Calculated properties

PET-OMat-S (machine-learned potential) gives the (100) surface plane of FeB-type titanium monosilicide (thickness t = 12.9 Å) an E_surf of 2.3 J/m^2. GGA-PBE predicts that CuInF4 (Cmmm) has a magnetic moment of 0.0 μB per atom. PET-OMat-S+D3(BJ) (machine-learned potential) gives the point defect Zn_{Ge}^{0} in zinc germanium dinitride (P3m1) (36-atom cell, μi = μi(pure element)) a defect formation energy of 0.7 eV. rev-vdW-DF2 gives a thin film exposing the (010) face of Ti2SiGe (~7 Å thick, indexed on the ordered crystal's axes, outermost Ge replaced by Pt) a work function Φ of 4.3 eV.